Simulation summary

- RhTaO4 (I41md), (100) surface: DFT (r2SCAN) γ_surf 1.24 J/m²
- Mg14CdZnO16 (magnesium cadmium zinc oxide) (P4/mmm, tetragonal): hybrid DFT (HSE06) theoretical E_gap 4.56 eV
- SrBiHfO4 (strontium bismuth hafnium oxide) (I4mm, tetragonal), (100) facet: DFT (r2SCAN) work function Φ 3.38 eV
- pseudobrookite magnesium dititanate: HSE06, on the structure from r2SCAN, of the electrons alone, at long wavelengths n (HSE06) 2.072, HSE06 birefringence 0.107 [lab value: refractive index 2.19 (at 589 nm, middle principal value)]
- F7 P1 Si1 (01-12) surface (R3m, rhombohedral): r2SCAN+rVV10 γ_surf 0.09 J/m²
- F6 Ge1 N2 O8 S2 (P2_1/c, monoclinic): rev-vdW-DF2 V/N 13.2 Å³ per atom
- Pt3IrS8 (platinum iridium sulfide) (P2/m, monoclinic): hybrid DFT (HSE06) theoretical E_gap 0.52 eV
- Cs2NiSe16 (P4212): r2SCAN+rVV10 magnetic moment per atom 0.00 μB per atom
- Mg2BeTeSe2 (Imm2): G0W0 from r2SCAN (with r2SCAN's spin-orbit coupling added) theoretical lowest direct energy gap at the G0W0 level including spin–orbit interaction 4.15 eV, theoretical offset of the smallest direct gap above the band gap in G0W0 with SOC 0.04 eV
- Y8Pt8O27 (yttrium platinum oxide) (Pmm2, orthorhombic): DFT (r2SCAN) V/N 12.2 Å³ per atom
- MgNiSc6O12 (magnesium nickel scandium oxide) (R-3, rhombohedral): DFT (r2SCAN) mass density 4.01 g cm⁻³, energy above the lowest-energy combination of other phases 15 meV per atom, cohesive energy per atom 6.55 eV atom⁻¹
- Hf4 S1 Te1 (P-3m1, trigonal): anisotropic Eliashberg theory in r2SCAN superconducting transition temperature from anisotropic Eliashberg theory with the r2SCAN functional 0.0 K
- Bi12SiO20 (I-4), (110) surface: DFT (r2SCAN) γ_surf 0.52 J/m²
- In5Te6 (indium telluride) (R-3m, rhombohedral), spin-orbit: if heavy: Eliashberg theory (on r2SCAN's linear response, with PBEsol's spin-orbit correction) clean-limit coherence length (r2SCAN, with any SOC correction) 253 nm, relative spread of the superconducting gap over the Fermi surface (r2SCAN, with any SOC correction) 31 %, product λ⟨ω²⟩ of EPC constant and mean square phonon frequency in r2SCAN, with any SOC correction 52 meV²
- MgIn2I4 (magnesium indium iodide) (P4_2/mbc, tetragonal): DFT (r2SCAN) enthalpy of formation -0.76 eV atom⁻¹
- S1 Se8 (100) surface (P2/c, monoclinic): r2SCAN+rVV10 γ_surf 0.22 J/m²